Calculated properties

When the Ta-N pair (Ta on Cu's site and interstitial N) in cubic Cu (copper) (#225) (1.90 Å pair in a 108-site cell, 4 host atoms common to both first shells, N–Cu coordination number 5) is calculated with RPBE on rescaled r²SCAN geometries (remark: not checked against measurements), the binding energy (positive if they attract) is 1.395 eV.